Simulation summary

- GaPt<sub>2</sub>SbZr<sub>2</sub> (No. 122): PET-OMAD-S (machine-learned potential) (remark: without LO-TO splitting) highest zone-center phonon frequency 232 cm-1
- beta-HfMo<sub>2</sub>O<sub>8</sub> (No. 15), uniaxial strain ∥ [100]: +3%: PBEsol energy relative to the unstrained cell 3.196 meV/atom, uniaxial stress, positive in tension 2.702 GPa
- Al<sub>5</sub>Ru<sub>3</sub> (No. 107): PBEsol lowest optical phonon at the zone centre (negative if imaginary) 56.66 cm⁻¹
- As<sub>3</sub>Be<sub>2</sub>PSn<sub>2</sub> (No. 5), (001) biaxial strain, ε = -1.5%: PBEsol lowest optical phonon at the zone centre (negative if imaginary) 77.50 cm⁻¹
- CdMg<sub>2</sub>Se<sub>2</sub>Te (No. 9): r²SCAN highest zone-centre vibration of the computed cell 289.3 cm⁻¹, energy of mixing from Mg2CdTe3 and Mg2CdSe3 in the Cc structure 15.23 meV/atom
- AuHfSnZr<sub>5</sub> (No. 25): r²SCAN formation energy -0.39 eV/atom
- rhombohedral GeTe, (0001) biaxial strain, ε = +1%: HSE06 calculated band gap 0.85 eV; vs measured: unstrained GeTe (R3m): optical gap 0.5 eV
- Ta5Cr (P-3m1): HSE06 formation energy 0.23 eV/atom
- GeIn<sub>2</sub>S (No. 166): PBEsol density of states within about 0.2 eV of the Fermi level 0.410 states/eV per atom, mean Fermi velocity 8.401 10⁵ m/s
- AgCu<sub>2</sub>NaSe<sub>2</sub> (No. 164): r²SCAN formation energy -0.44 eV/atom
- Mo<sub>2</sub>NbSi<sub>6</sub> (No. 21), (001) biaxial strain, ε = +1%: r²SCAN calculated band gap 0.00 eV
- BaCa<sub>3</sub>Te<sub>4</sub> (No. 221): r²SCAN formation energy -1.90 eV/atom
- HfPtRh (No. 194): vdW-DF-cx formation energy -0.95 eV/atom
- AgCdCuS<sub>2</sub>SiTe<sub>2</sub> (No. 5): PBEsol (remark: without LO-TO splitting) highest zone-center phonon frequency 437 cm-1
- Li<sub>3</sub>Se<sub>2</sub>Te<sub>2</sub>V (No. 35): MACE-MPA-0 (machine-learned potential) formation energy -0.83 eV/atom
- CoF<sub>6</sub>In (No. 148): r²SCAN volume 13.1 Å³/atom
- Hg<sub>4</sub>MgSe<sub>2</sub>Te<sub>3</sub> (No. 44): r²SCAN (remark: without LO-TO splitting) highest zone-center phonon frequency 265 cm-1
- CuPtSc (No. 63): PET-OMat-S (machine-learned potential) formation energy -0.82 eV/atom
- Ca<sub>2</sub>HfP<sub>3</sub>SbZr (No. 6), (001) biaxial strain, ε = -0.5%: HSE06 density of states within about 0.2 eV of the Fermi level 0.107 states/eV per atom, energy relative to the unstrained cell 0.506 meV/atom, mean in-plane stress, positive in tension -0.723 GPa
- AlGaSe<sub>4</sub>Sr (No. 40): SOGGA11 volume 30.8 Å³/atom
- Al<sub>4</sub>InY (No. 164): PBEsol formation energy -0.23 eV/atom
- Zn2Si (Fm-3m), +2% biaxial strain in the (001) plane, other dimensions held: HSE06 density of states within about 0.2 eV of the Fermi level 0.171 states/eV per atom, mean Fermi velocity 10.41 10⁵ m/s, energy relative to the unstrained cell 7.245 meV/atom, mean in-plane stress, positive in tension 3.127 GPa
- BaBr<sub>2</sub>Cl<sub>2</sub>In<sub>2</sub> (No. 12): HSE06 calculated smallest direct gap 3.367 eV
- Zr3Si5 (P-62m): PBEsol density of states within about 0.2 eV of the Fermi level 0.537 states/eV per atom, shear modulus (Hill average) 44.85 GPa, Young's modulus (Hill average) 121.0 GPa, elastic constant C11 164.9 GPa, elastic constant C12 126.0 GPa, elastic constant C13 98.17 GPa